monoclinic ZnCu$_2$SiTe$_2$Se$_2$ (space group #5), Co replacing Si (Co$_\text{Si}$) by the study of a defect (r2SCAN, along one configuration coordinate) -> width of the defect's emission band at half its height, at 300 K 0.12 eV
rhombohedral ScSb$_3$Te$_6$ (space group #166), Co replacing Sb (Co$_\text{Sb}$) by the study of a defect (r2SCAN+rVV10, along one configuration coordinate) -> width of the defect's emission band at half its height, at 300 K 0.18 eV
monoclinic Cu$_2$GeO$_3$ (space group #9), Ga replacing Ge (Ga$_\text{Ge}$) by the study of a defect (r2SCAN, along one configuration coordinate) -> width of the defect's emission band at half its height, at 300 K 0.19 eV
X2-Y2SiO5 (space group C2/c), Fe on Si's site by the study of a defect (r2SCAN, along one configuration coordinate) -> width of the defect's emission band at half its height, at 300 K 0.80 eV, defect's Huang-Rhys factor 16.4
MgAs2 (space group I4122), Sn on As's site by the study of a defect (r2SCAN, along one configuration coordinate) -> width of the defect's emission band at half its height, at 300 K 0.25 eV, defect's Huang-Rhys factor 9.1
8H-SiC (space group P63mc), Cu on Si's site by the study of a defect (r2SCAN, along one configuration coordinate) -> width of the defect's emission band at half its height, at 300 K 0.33 eV, defect's Huang-Rhys factor 2.3
MgCd3Te4 (space group P-43m), Li on Mg's site by the study of a defect (r2SCAN+rVV10, along one configuration coordinate) -> width of the defect's emission band at half its height, at 300 K 0.32 eV, defect's Huang-Rhys factor 17.8
tetragonal Ti$_4$Sr$_3$BaO$_{12}$ (space group #107), Bi replacing Ti (Bi$_\text{Ti}$) by the study of a defect (r2SCAN, along one configuration coordinate) -> width of the defect's emission band at half its height, at 300 K 0.63 eV, defect's Huang-Rhys factor 9.6
M'-yttrium orthotantalate, Ru replacing Ta (Ru$_\text{Ta}$) by the study of a defect (r2SCAN, along one configuration coordinate) -> width of the defect's emission band at half its height, at 300 K 0.59 eV, defect's Huang-Rhys factor 10.4
massicot (plumbous oxide), Li replacing Pb (Li$_\text{Pb}$) by the study of a defect (r2SCAN+rVV10, along one configuration coordinate) -> width of the defect's emission band at half its height, at 300 K 0.49 eV, defect's Huang-Rhys factor 16.0
InS (space group Pnnm), Pd on In's site by the study of a defect (r2SCAN, along one configuration coordinate) -> width of the defect's emission band at half its height, at 300 K 0.32 eV, defect's Huang-Rhys factor 13.1
CaZnOS (space group P63mc), Sb on S's site by the study of a defect (r2SCAN, along one configuration coordinate) -> width of the defect's emission band at half its height, at 300 K 0.46 eV, defect's Huang-Rhys factor 15.4